α-In2Se3-type In2Se2Te QL, atomic order Se-In-Te-In-Se (bottom first) (uniform polarization reversal, lattice kept fixed, initial structure has the fourfold metal at the bottom and the sixfold at the top, s = all-atom arc length along the path) was studied in r²SCAN+rVV10 (remark: not checked against measurements), where its vacuum-to-vacuum electrostatic potential step (top minus bottom, s = 2.07 Å) equals -0.45 V, its vacuum-to-vacuum electrostatic potential step (top minus bottom, s = 2.39 Å) equals -0.22 V and its vacuum-to-vacuum electrostatic potential step (top minus bottom, s = 2.63 Å) equals 0.00 V.